- PtAu5 (Cmmm): r²SCAN ε2 at 0.5 eV excluding the intraband (Drude) term 26, ε2 at 0.75 eV excluding the intraband (Drude) term 55, ε2 at 1 eV excluding the intraband (Drude) term 22, ε2 at 1.25 eV excluding the intraband (Drude) term 16, ε2 at 1.5 eV excluding the intraband (Drude) term 16, ε2 at 2 eV excluding the intraband (Drude) term 14
- Nb2GaB (P6_3/mmc): r²SCAN ε2 at 0.5 eV excluding the intraband (Drude) term 33, ε2 at 0.75 eV excluding the intraband (Drude) term 31, ε2 at 1 eV excluding the intraband (Drude) term 28, ε2 at 1.25 eV excluding the intraband (Drude) term 25, ε2 at 1.5 eV excluding the intraband (Drude) term 21, ε2 at 2 eV excluding the intraband (Drude) term 17
- La2Mo2C3 (C2/m): r²SCAN ε2 at 3 eV excluding the intraband (Drude) term 12, ε2 at 5 eV excluding the intraband (Drude) term 10
- Sr2Al3 (Fdd2): r²SCAN ε2 at 0.5 eV excluding the intraband (Drude) term 53, ε2 at 0.75 eV excluding the intraband (Drude) term 38, ε2 at 1 eV excluding the intraband (Drude) term 36, ε2 at 1.25 eV excluding the intraband (Drude) term 37, ε2 at 1.5 eV excluding the intraband (Drude) term 27, ε2 at 2 eV excluding the intraband (Drude) term 18
- CaSc2Au4Al (R-3m): r²SCAN ε2 at 3 eV excluding the intraband (Drude) term 9.4, ε2 at 5 eV excluding the intraband (Drude) term 6.7
- Ca2Pt2In3Ga (Cm): r²SCAN ε2 at 3 eV excluding the intraband (Drude) term 13, ε2 at 5 eV excluding the intraband (Drude) term 5.0
- Sn4AsTe2S (P2/m): r2SCAN+rVV10 ε2 at 3 eV excluding the intraband (Drude) term 17, ε2 at 5 eV excluding the intraband (Drude) term 3.7
- Zr4PdZn (P4/mmm): r²SCAN ε2 at 3 eV excluding the intraband (Drude) term 13, ε2 at 5 eV excluding the intraband (Drude) term 9.9